ωB97M-V/C-PCM//B3LYP-D4 gives the cleavage of the Sn–O bond in the tin-oxo resist model cluster Sn(CH3)(OH)2-OSn(OH)2CH3 by aqueous HF (3 further explicit waters, etchant at 1 mol/L, a path on which the metal first binds the new group) (remark: this method missed its lab check; the metal has fewer neighbors than in many solids, so may react far more easily than its film; the metal may hold too few waters; ωB97M-V's barriers on metals are below measured ones; forms with a further bridge, which can be much lower, were left out) a Gibbs energy barrier at 25 °C (largest rise from the reactants or any minimum reached first) of 27.6 kJ/mol and a log10 of the Eyring rate per bond in s⁻¹ (25 °C, 1 mol/L of etchant) of 8.0.

r2SCAN gives ruthenium monosilicide (RuSi) (Pm-3m) (under a constant hydrostatic pressure of 4 GPa, in tension along [100], other stresses relaxed, stress and strain counted from the hydrostatic state) (remark: not checked against measurements; in r2SCAN an instability sets in before the peak) an ideal tensile strength (first peak of the true stress) of 31.0 GPa and an engineering tensile strain at the peak stress of 10.9 %.